r²SCAN+D3(BJ)-ATM predicts that tetragonal Cs$_{2}$TeI$_{4}$ (101) (I4/mmm) (19.3 Å thick layer) has an ionisation energy of 5.14 eV. HSEsol gives the (110) surface of MgPb4Se5 (C2/m) (12.0 Å film) an ionisation energy of 5.09 eV. HSE06 predicts that trigonal KTlAu$_{2}$Te$_{2}$ (11$\bar{2}$0) (P$\bar{3}$m1) (9.3 Å thick layer) has an ionisation energy of 4.86 eV. HSE06 gives orthorhombic K$_{2}$AuAgO$_{4}$ (010) (Amm2) (10.7 Å thick layer) an ionisation energy of 4.92 eV. PBEsol gives tetragonal In$_{4}$GaAs$_{5}$ (100) (I$\bar{4}$m2) (4.2 Å thick layer) an ionisation energy of 5.08 eV. optB86b-vdW predicts that tetragonal SiGe (001) (P4$_{1}$22) (film thickness: 12.5 Å, termination: H) has an ionisation energy of 4.89 eV. HSE06 predicts that orthorhombic K$_{3}$Na$_{2}$I$_{5}$ (100) (Immm) (9.5 Å thick layer) has an ionisation energy of 6.12 eV. PBEsol gives monoclinic Pb$_{4}$SSe$_{2}$Te (001) (C2/m) (14.2 Å thick layer) an ionisation energy of 5.31 eV.